Calculated properties

compound & symmetry & functional & remark & result & lab value \\
\hline
Al2CuSe4 & #111 & PET-OMAD-S (machine-learned potential) & without LO-TO splitting & maximum zone-center phonon frequency (no LO-TO splitting) 388 1/cm & - \\
AlAg3B8 & #191 & MACE-MPA-0 (machine-learned potential) & without LO-TO splitting & maximum zone-center phonon frequency (no LO-TO splitting) 620 1/cm & - \\
PbSnZn2Sb4 & #82 & DFT-PBEsol & - & ΔH_f 0.04 eV per atom & - \\
Mg2Be2SeTe3 & #160 & optB86b-vdW & - & calculated E_g^dir 2.130 eV & - \\
Ni (nickel) & #223 & r2SCAN+rVV10 & - & net spin moment 0.69 Bohr magnetons per atom & Ni (fcc, Fm-3m): saturation moment per atom 0.61 μB (0 K) \\
In2TeSe & #99 & optB88-vdW & - & bulk modulus 35 GPa & - \\
Ga7P3As3Sb & R3m & HISS+SOC & - & calculated band gap 0.61 eV & - \\
Ag5Ni & #65 & DFT-PBEsol & without LO-TO splitting & maximum zone-center phonon frequency (no LO-TO splitting) 194 1/cm & - \\
MoTi2HfN4 & #156 & hybrid DFT (HSE06) & - & calculated band gap 0.00 eV & - \\
Bi2Sr2RbCs & #99 & LAK & - & average electron effective mass 0.17 m_e & - \\
TaBaNO2 & #99 & DFT (r2SCAN) & - & average electron effective mass 0.51 m_e & - \\
TiHfB4 & #71 & hybrid DFT (HSE06) & - & volume per atom 9.2 A^3/atom & - \\